- Mo(110) with adsorbed MoO₂Cl₂: r2SCAN+rVV10//rev-vdW-DF2 (remark: the same calculation in rev-vdW-DF2 missed its lab check on binding energies) adsorption free energy in the harmonic approximation at 200 °C and 10 Pa -4.16 eV, adsorption free energy in the harmonic approximation at 300 °C and 10 Pa -3.88 eV, adsorption free energy in the harmonic approximation at 400 °C and 10 Pa -3.60 eV